compound; space group; case; theory; remark; result
AmI2(0 0 1) surface; #14; t_film = 11.4 Å; PBEsol+U; doubtful: it includes the strain energy of another functional's geometry; surface energy γ 0.30 J m⁻²
Ca2H3Br; #164; neutral native Ca interstitial, 54 atoms/cell; r2SCAN meta-GGA; -; "total spin magnetic moment of the cell 2 Bohr magnetons; largest on-site spin moment 0.228 Bohr magnetons"
Cs2AuCuSeS; P1; -; r2SCAN meta-GGA; -; atomic volume 37.0 Å^3/atom
MnIn2GeO6; R3; neutral In vacancy (site 2 of 2), 40-atom cell; HISS; -; "computed largest gap near EF 3.199 eV; computed occupied-unoccupied gap 3.199 eV; total spin magnetic moment of the cell 17 Bohr magnetons; largest on-site spin moment 4.402 Bohr magnetons"
Fe2Pd8Au; -; thin film exposing the (001) face, thickness t ≈ 12 Å (ordered-cell indices), Pt substitution at the outermost Pd sites; HSE06 hybrid DFT; -; computed band gap 0.00 eV
Ca2LaTaN4; #31; neutral N vacancy (site 2 of 3), 32 atoms/cell; r2SCAN meta-GGA; -; maximum atomic displacement in the host lattice 0.173 Å
BaZn2O3; #71; -; GAM; -; "ε∞ (isotropic average) 4.524; isotropically averaged refractive index n(λ → ∞) 2.127"
In5Ga2AsSb6; Cm; -; r²SCAN+D3(BJ); -; computed occupied-unoccupied gap 0.000 eV
WRu2(0 0 1) surface; #141; t_film = 5.9 Å; MVS; -; work function φ 4.91 eV
WCl4; C2/m; -; HSE06 hybrid DFT; doubtful; computed largest gap near EF 1.097 eV
Pd12SnBiAs2; #10; -; DFT (PBEsol); -; atomic volume 15.6 Å^3/atom
GeSi11; #146; Ge-site As, 1 out of 4; MACE-MPA-0 (machine-learned potential); -; energy of substitution 0.08 eV